Computed values

Within HSE, the F<sub>O</sub>–Vac<sub>Si</sub> pair in zircon (ZrSiO<sub>4</sub>) (remark: F_O–v_Si(+1) can rearrange into a lower defect; the host may rearrange around F_O–v_Si(+1); F_O–v_Si can rearrange into a lower defect; shallow levels aren't counted) is found to have a most positive stable charge state of 1 e.
Within HSE, the C<sub>N</sub>–Si<sub>Ga</sub> pair in gallium nitride (remark: shallow levels aren't counted) is found to have a most positive stable charge state of 1 e and a lowest stable charge state q<sub>min</sub> of 0 e.
The Ca<sub>Ga</sub>–F<sub>O</sub> pair in monoclinic gallium oxide was studied in HSE (remark: shallow levels aren't counted), where its most positive stable charge state equals 1 e and its lowest stable charge state q<sub>min</sub> equals 0 e.
Within HSE, the N<sub>O</sub>–H<sub>i</sub> pair in baddeleyite (zirconia) (remark: N_O–H_i(+6) may not be converged; shallow levels aren't counted) is found to have a most positive stable charge state of 6 e.
Within HSE, the Al<sub>Ti</sub>–Vac<sub>O</sub> pair in anatase titanium dioxide (remark: shallow levels aren't counted) is found to have a most positive stable charge state of 2 e and a lowest stable charge state q<sub>min</sub> of 1 e.
The La<sub>Hf</sub>–Si<sub>Hf</sub> pair in hafnium silicate (space group I4<sub>1</sub>/amd) was studied in HSE (remark: shallow levels aren't counted), where its most positive stable charge state equals 2 e and its lowest stable charge state q<sub>min</sub> equals -3 e.
The H<sub>i</sub>–H<sub>i</sub> pair in sinoite (disilicon dinitride oxide) was studied in HSE (remark: shallow levels aren't counted), where its most positive stable charge state equals 2 e.
Within HSE, the C<sub>i</sub>–F<sub>i</sub> pair in 4H-silicon carbide (remark: the host may rearrange around C_i–F_i(+3); shallow levels aren't counted) is found to have a most positive stable charge state of 3 e.